β-(Al$_{x}$Ga$_{1-x}$)$_{2}$O$_{3}$ (x = 0.625)/β-AlGaO$_{3}$ on a (−201) β-Al$_{1.25}$Ga$_{0.75}$O$_{3}$ substrate
functional: a dielectric-dependent hybrid with spin–orbit coupling
electron barrier from the first layer into the second: -0.219 eV
calculated first layer's gap: 6.704 eV
calculated second layer's gap: 6.386 eV

Si$_{1-x}$Ge$_{x}$ (x = 0.4375)/Si$_{1-x}$Ge$_{x}$ (x = 0.59375) on a (001) Ge substrate
functional: HSE06 with spin–orbit coupling
electron barrier from the first layer into the second: 0.151 eV
hole barrier from the first layer into the second: -0.080 eV
calculated first layer's gap: 0.640 eV
calculated second layer's gap: 0.710 eV

β-Ga$_{2}$O$_{3}$/β-(Al$_{x}$Ga$_{1-x}$)$_{2}$O$_{3}$ (x = 0.125) on a (−201) β-Ga$_{2}$O$_{3}$ substrate
functional: a dielectric-dependent hybrid with spin–orbit coupling
electron barrier from the first layer into the second: 0.151 eV
calculated first layer's gap: 5.050 eV
calculated second layer's gap: 5.247 eV

GaN/Al$_{x}$Ga$_{1-x}$N (x = 0.125) on a (10−10) GaN substrate
functional: HSE06 with spin–orbit coupling
electron barrier from the first layer into the second: 0.124 eV
calculated first layer's gap: 3.222 eV
calculated second layer's gap: 3.418 eV

Al0.0625Ga0.9375P/AlP0.9375Sb0.0625 on GaP(001)
functional: HSE06 with spin–orbit coupling
electron barrier from the first layer into the second: -0.610 eV
hole barrier from the first layer into the second: 0.127 eV
calculated first layer's gap: 2.225 eV
calculated second layer's gap: 1.742 eV

β-Al$_{0.25}$In$_{0.25}$Ga$_{1.5}$O$_{3}$/β-(Al$_{x}$Ga$_{1-x}$)$_{2}$O$_{3}$ (x = 0.375) on a (001) β-Ga$_{2}$O$_{3}$ substrate
functional: a dielectric-dependent hybrid with spin–orbit coupling
electron barrier from the first layer into the second: 0.641 eV
calculated first layer's gap: 5.036 eV
calculated second layer's gap: 5.714 eV

InP/In$_{0.9375}$Al$_{0.0625}$As$_{0.5}$P$_{0.5}$ on a (001) InP substrate
functional: HSE06 with spin–orbit coupling
electron barrier from the first layer into the second: -0.147 eV
hole barrier from the first layer into the second: -0.265 eV
calculated first layer's gap: 1.384 eV
calculated second layer's gap: 0.972 eV

GaAs/In$_{0.375}$Al$_{0.0625}$Ga$_{0.5625}$P on a (110) GaAs substrate
functional: HSE06 with spin–orbit coupling
electron barrier from the first layer into the second: 0.248 eV
hole barrier from the first layer into the second: 0.471 eV
calculated first layer's gap: 1.304 eV
calculated second layer's gap: 2.023 eV